With GGA-PBEsol, we obtain for tetragonal (P42/nmc) ZrO2 with La on 12.5% of the cation sites and compensating vacancies on 3.12% of the O sites, with the dopants clustered on neighbouring sites (no external stress, supercell composition Zr₂₈La₄O₆₂) (remark: not checked against measurements; the tetragonal cell is distorted, and is tetragonal only on average; the atoms moved further after the cell was relaxed, which leaves some stress) a shortest edge of the pseudocubic cell of 5.139 Å, a middle edge of the pseudocubic cell of 5.150 Å and a longest edge of the pseudocubic cell of 5.211 Å. Calculations on B2H6 adsorbed on bare Mo(110) (coverage 0.89 per nm², reacted: split into B2H5 (on Mo) and H (on Mo), 2 B-H bonds opened) with r2SCAN+rVV10 yield a nonlocal dispersion term of the adsorption energy of -0.36 eV. With r2SCAN with semicore states, we obtain for an O atom (bonded to 3 In and 1 Zn at 1.97 to 2.22 Å) in amorphous InGaZnO₄ generated with a cooling rate of 3 K/ps (quenched structure 7, no defects) (remark: such values missed their lab check; a learned potential made the glass) a quadrupole coupling C_Q of ¹⁷O of 1.70 MHz. With RPBE ΔSCF on r2SCAN+rVV10 geometries, we obtain for a C atom (bonded to H, 2 C and Mg; one of 4 alike) of intact adsorbed MgCp2 on bare Cu(111) surface (surface coverage 1.14 nm⁻²) (remark: not checked against measurements; partly dissociated, with a bond stretched by over 18%; at best metastable, as a reacted form is lower) a core-level C 1s binding-energy shift (relative to C bonded to H, 2 C and Mg in gaseous MgCp2, after adding the adsorbate-free surface's work function) of -1.22 eV. Calculations on initially bare NiSi(010), in the setting Pnma, whose b is the shortest axis, after adsorbing 14.2 Cl per nm² (1.13 nm² cell) with r2SCAN+rVV10 (remark: a rebuilt layer, which a real surface needn't reach; the starting surface has a lower form) yield a mean Bader charge before the modification (lifted surface Si bonded to 4 Cl of the added atoms) of 0.29 e and a mean Bader charge after the modification (lifted surface Si bonded to 4 Cl of the added atoms) of 3.01 e. With transition-state theory on r2SCAN+rVV10, we obtain for the reaction Si-O + H2O → Si-OH + H-O of one molecule with one Si-O bond in low-density a-SiO₂ (for one representative 1.63 Å Si–O bond, attacked Si coordinated by 4 O, leaving O by 2 Si, Si–O–Si angle 136°) (remark: not checked against measurements; the glass is a bond-switching model; no tunnelling or back reaction) a log10 of the prefactor in s⁻¹ (including the zero-point term, 900 °C) of 13.0. With GGA-PBEsol, we obtain for CaTiO₃ in its perovskite form ((110) film at +2% biaxial strain, space group Pna21, pseudocubic axes a ≤ b) (remark: not checked against measurements; the cell is polar, so this may be a frozen ferroelectric's response) an ionic polarization from formal charges of 15.5 μC/cm². With ωB97M-V/SMD//B3LYP-D4, we obtain for the aqueous cleavage of the Ge-Si bond of Ge(SiH3)(OH)2-SiH3 (a cluster model of SiGe) by H3PO4 (3 further explicit waters, etchant at 1 mol/L, direct path with no adduct) (remark: this method missed its lab check; the change with temperature is unreliable; ωB97M-V's barriers for Ge and SiGe are far above those from measured etch rates) a Gibbs energy barrier at 80 °C (largest rise from the reactants or any minimum reached first) of 171.7 kJ/mol, a log10 of the Eyring rate per bond in s⁻¹ (80 °C, 1 mol/L of etchant) of -12.5, a Gibbs energy barrier at 160 °C (largest rise from the reactants or any minimum reached first) of 190.5 kJ/mol and a log10 of the Eyring rate per bond in s⁻¹ (160 °C, 1 mol/L of etchant) of -10.0. With rev-vdW-DF2, we obtain for the reaction AlH(CH3)Cl* → AlH(CH3)* + Cl* on Al/Ir-terminated IrAl(110) (remark: this method missed its lab check) an energy of the transition state relative to the gas-phase reactant of -2.81 eV. Calculations on the reaction Ta(NMe2)5 → Ta(NMe2)4* + NMe2* (Ta(NMe2)5 = pentakis(dimethylamido)tantalum) at a full inhibitor layer of aniline (bound by aniline → C6H6N* + ½ H2; 2.0 per nm²), less one molecule per cell, on bare W(110) (1.48 nm² cell, gas at 10 Pa) with transition-state theory on optB88-vdW//r2SCAN+rVV10 (remark: not checked against measurements; a lower path may exist; a product has no bond to the surface, and might desorb; the product can fall back, so it assumes a further step that takes 1 s; with estimated vibrations) yield a log10 of the net rate per site in s⁻¹, ignoring competing reactions (150 °C) of -3.3, a log10 of the net rate per site in s⁻¹, ignoring competing reactions (250 °C) of -6.2 and a log10 of the net rate per site in s⁻¹, ignoring competing reactions (350 °C) of -8.1. Calculations on the etch step *PtCl + *Cl → PtCl2(g) (the Pt is an adatom, and takes Cl from the terrace) on Cl-covered Pt(111) (0.9 Cl atoms per nm² on the terrace) (A = 1.07 nm² per surface cell) with rev-vdW-DF2//r2SCAN+rVV10 (remark: not checked against measurements; its electronic state is in doubt) yield a reaction energy (to the adsorbed products, before desorption) of 0.08 eV and a reaction energy (to the adsorbed product in its lowest form found) of -0.19 eV. Calculations on gaseous YCl2(NHMe) (name: dichloro(methylamido)yttrium) with ωB97X-D3(BJ) yield a Y-Cl distance (center to ligand) of 2.463 Å, a Y-N distance of 2.097 Å, a Cl-Y-Cl angle of 128 degrees and a Cl-Y-N angle of 116 degrees. Calculations on the bond-breaking step that turns adsorbed CHOH into adsorbed COH plus hydrogen adatom on Al/Rh-terminated RhAl(110) with rev-vdW-DF2 (remark: this method missed its lab check) yield an activation barrier from the adsorbed reactant of 0.66 eV. Calculations on the gas-phase dissociation RuCp(SiH3)(CO)2⁺ → RuCp(CO)2 + SiH3⁺ with ωB97M-V//ωB97X-D3(BJ) (remark: not checked against measurements) yield a dissociation energy at 0 K of 3.35 eV. With r2SCAN-D4//PBE0-D3(BJ), we obtain for the gas-phase reaction Ru(PhEt)(dmbd) → Ru(dmbd) + PhEt (PhEt: ethylbenzene, dmbd: 2,3-dimethylbutadiene) (remark: not checked against measurements) a bond dissociation enthalpy at 298 K of 310.1 kJ/mol. With rev-vdW-DF2, we obtain for the reaction CH2CCH* → CH2C* + CH* on Al/Sc-terminated Al3Sc(111) a C-C distance in the transition state (breaking bond) of 2.11 Å, a magnitude of the transition state's imaginary frequency (rigid slab) of 359 cm-1, a net Bader charge on the adsorbate in the transition state of -2.96 e and a zero-point correction to the forward barrier of -0.08 eV. With PBEsol on r2SCAN geometries, we obtain for Ni in solid solution in WN (space group Pm3̄m) (chemical potentials bounded by the elemental phases or spontaneous vacancy formation, competing compounds not considered) (remark: not checked against measurements; this route is in doubt) an equilibrium activation energy of diffusion as an interstitial, from its most stable site (W-rich) of 5.44 eV and an equilibrium activation energy of diffusion as an interstitial, from its most stable site (N-rich) of 5.60 eV. Calculations on an O–C defect pair (Oᵢ–C_Al) in α-Al₂O₃ (charge 0, spin 1/2, about C1 symmetry, nucleus: Al with 6 O at 1.82 to 2.05 Å, 1.82 Å from the atom with the most spin) with HSE06 hybrid DFT (remark: this charge is never the stable one) yield a quadrupole coupling eQVzz/h of ²⁷Al of -3.64 MHz, a field-gradient asymmetry η of 0.39, a net spin on the atom (in its Voronoi cell) of -0.003 electrons, a net s spin on the atom (in its PAW sphere) of -0.002 electrons and a net p spin on the atom (in its PAW sphere) of -0.003 electrons. Calculations on bis(cyclopentadienyl)ruthenium adsorbed on a full inhibitor layer of butanal (bound by butanal → C4H7O* + ½ H2; 5.6 per nm²), less one molecule per cell, on bare (100) face of TiN (slab cell with a surface area of 1.78 nm²) with transition-state theory on r2SCAN+rVV10 (remark: not checked against measurements; with estimated vibrations) yield a Arrhenius activation energy of molecular desorption (250 °C) of 0.53 eV, a log10 of the prefactor of molecular desorption in s⁻¹ (250 °C) of 16.3, a log10 of the rate constant of molecular desorption in s⁻¹ (150 °C) of 9.9, a log10 of the rate constant of molecular desorption in s⁻¹ (250 °C) of 11.1 and a log10 of the rate constant of molecular desorption in s⁻¹ (350 °C) of 12.0. Calculations on an O atom (bonded to 2 In and 1 Ga; to 2 In and 1 Zn without the defect; 2.33 Å from the defect) at an O vacancy (charge +2; the missing O was bonded to 1 In and 2 Ga; nearest metals In at 2.1 Å, Ga at 2.6 Å, Ga at 2.7 Å, Zn at 3.2 Å and In at 3.3 Å) in In-Ga-Zn oxide (amorphous, 2:1:1 metal atomic ratio) with r2SCAN meta-GGA (remark: not checked against measurements; a learned potential made the glass; without the cell's charged background, about 0.2 eV higher per unit of positive charge; with the core hole its sign may differ) yield an initial-state O 1s binding-energy shift (relative to its element's mean in the defect-free film) of 0.91 eV and an initial-state O 1s binding-energy shift (relative to the same atom without the defect) of 0.94 eV. Calculations on gaseous HfH2F (name: fluorodihydridohafnium) with B2GP-PLYP-D3(BJ)//ωB97X-D3(BJ) (remark: not checked against measurements; a structure keeps a stray imaginary mode) yield a vertical ionization energy of 7.97 eV, an adiabatic ionization energy of 7.44 eV, a vertical electron affinity of 0.59 eV and an adiabatic electron affinity of 0.62 eV. With r2SCAN + one-dimensional multiphonon theory with HSE06 coupling, we obtain for Pt on the Hf site (Pt_Hf) in ordered Hf₀.₅Zr₀.₅O₂ (space group Pc) (spin state with total moment 0 μB for defect charge 0 and 1 μB for defect charge -1) (remark: the host also self-traps holes; other routes probably dominate; depends on where the coupling is taken; such values missed their lab check badly, and real capture can be far faster) a direct multiphonon capture cross-section at 300 K (hole capture at charge -1) of 2.7e-15 cm². With r2SCAN+rVV10, we obtain for the reaction Si-OH + NH3 → Si-NH2 + H2O of one molecule with one Si-OH bond in OH-containing amorphous SiO₂ (OH/Si molar ratio 1/6, cell composition Si₃₆O₇₅H₆) (at one 1.61 Å bond picked as typical, with the attacked Si bonded to 4 O, and the leaving O to 1 H and 1 Si at an angle of 125° to the bond, in the product) (remark: the glass is a bond-switching model) a Bader charge of the attacked Si of 3.24 e and a Bader charge of the molecule's N of -1.65 e. Calculations on the reaction Ir(C2H4)2Cp(g) + 18 H2O(g) → Ir(s) + 9 CO2(g) + 49/2 H2(g) with RPBE//rev-vdW-DF2 (remark: this method missed its lab check, putting depositions too far uphill) yield an electronic reaction energy of 6.48 eV, a reaction free energy with each gas at 1 bar (200 °C) of -5.07 eV, a reaction free energy with each gas at 1 bar (300 °C) of -6.58 eV and a reaction free energy with each gas at 1 bar (400 °C) of -8.17 eV. Calculations on the reaction CH3C(O)CCHC(CCH)CH(CH)CH2* → CH3C(O)CCHC(CCH)CH(C)CH2* + H* on Ru(10-15) with harmonic transition-state theory on r2SCAN+rVV10//rev-vdW-DF2 (remark: the same calculation in rev-vdW-DF2 missed its lab check on barriers) yield a log10 of the forward rate constant in s⁻¹ (200 °C) of 9.8, a log10 of the forward rate constant in s⁻¹ (300 °C) of 10.5, a log10 of the forward rate constant in s⁻¹ (400 °C) of 10.9 and a log10 of the backward rate constant in s⁻¹ (300 °C, per site at unit coverages) of 7.0. Calculations on the reaction 2 Ru(dmbd)(CO)3(g) + 3 SiH3CH3(g) → Ru2Si3(s) + 15/2 C2H2(g) + 6 CO(g) + 23/2 H2(g) (dmbd: 2,3-dimethylbutadiene) with CCSD(T) with measured sublimation enthalpies and rev-vdW-DF2's formation energy of the solid yield a reaction enthalpy at 298 K of 18.58 eV. With HSE06 hybrid DFT, we obtain for S-site F in free-standing 1T-PtS₂ single layer (remark: such values missed their lab check) a transition level above valence band (+1/0) of 1.18 eV, a transition level below conduction band (+1/0) of 1.51 eV, a transition level relative to the vacuum level (+1/0) of -5.84 eV, a transition level above valence band (0/-1) of 2.28 eV, a transition level below conduction band (0/-1) of 0.41 eV and a transition level relative to the vacuum level (0/-1) of -4.74 eV. Calculations on interstitial Na (Naᵢ) in Pb₂ZrTiO₆ (space group R3m) with r2SCAN with HSE06 band edges + a polaron self-interaction correction (remark: a lower state may be missing) yield a zero phonon line (hole capture at charge 0) of 3.29 eV, a relaxation energy (hole capture at charge 0) of 0.73 eV, a mean phonon energy (hole capture at charge 0) of 79 meV, a classical barrier to nonradiative capture (hole capture at charge 0) of 2.23 eV and an emission width at 300 K (hole capture at charge 0) of 0.59 eV. With scalar-relativistic Hartree-Fock, we obtain for an isolated system of one neutral argon atom and one neutral bromine atom (lowest state found, E(AB) − E(A) − E(B)) (remark: not checked against measurements) an interaction energy (3 Å apart) of 0.183 eV. With r2SCAN+rVV10, we obtain for Ce-doped tetragonal HfO₂ (P42/nmc) with 6.25% of the cation sites substituted (epitaxially strained to the (001) plane of the polar phase at -2% biaxial strain, in its own lowest-energy orientation, single Hf₃₀Ce₂O₆₄ SQS) an effective coordination number of Ce of 7.5, a mean bond length of Ce of 2.287 Å, an effective coordination number of Hf of 6.6, a mean bond length of Hf of 2.134 Å, an effective coordination number of O of 3.3 and a mean bond length of O of 2.143 Å. With ωB97X-D3(BJ), we obtain for the gas-phase ligand-exchange reaction WCl₆ + BH₃ → WHCl₅ + BH₂Cl a W-Cl distance (reacting bond in the first reactant) of 2.27 Å, a W-Cl Mayer bond order (reacting bond in the first reactant) of 1.17, a Hirshfeld charge on the W in the first reactant of 0.57 e, a B-H distance (reacting bond in the second reactant) of 1.20 Å, a B-H Mayer bond order (reacting bond in the second reactant) of 0.98 and a Hirshfeld charge on the B in the second reactant of 0.18 e. With optB88-vdW//rev-vdW-DF2, we obtain for CH₃C* → CH₃* + C* on Si-terminated Mo₃Si(110) (remark: the same calculation in rev-vdW-DF2 missed its lab check) an activation barrier from the adsorbed reactant of 1.79 eV.